{"formula": "amorphous phase of In-Ga-Zn-O with 2:1:3 cation stoichiometry", "case": "O atom (neighbours Zn at 1.93 Å (which has 5 O), In at 2.03 Å (4 O), In at 2.08 Å (5 O); 3.21 Å from the defect) at an O vacancy (charge +1; the missing O was bonded to 1 In and 2 Zn; nearest metals Zn at 1.5 Å, In at 2.0 Å, Zn at 2.6 Å, Zn at 3.3 Å and Zn at 3.4 Å)", "xc": "r²SCAN", "remark": "not checked against measurements; a learned potential made the glass; it may ionize in a larger cell; this form is never the stable one in HSE06", "Fermi contact coupling A_iso of ¹⁷O [MHz]": -51.1, "oxygen-17 principal hyperfine parameter A of smallest magnitude [MHz]": -38.5, "intermediate-magnitude principal value of the ¹⁷O hyperfine tensor [MHz]": -39.1, "largest-magnitude principal value of the ¹⁷O hyperfine tensor [MHz]": -75.5}
{"formula": "trifluoroacetylacetone (enol) adsorbed on amorphous HfO2 with 6.7 OH per nm²", "case": "coverage 0.84 × 10¹⁴ cm⁻², molecular state", "xc": "r²SCAN+rVV10", "remark": "one small patch, and a learned potential made the glass; at best metastable, as a reacted form is lower in r2SCAN+rVV10", "d_min(O_ads-Hf_surf) [Å]": 2.25, "shortest hydrogen-to-acceptor distance, O-H···O, with the H from the adsorbate [Å]": 1.63, "largest C-C bond length change upon adsorption [Å]": 0.012}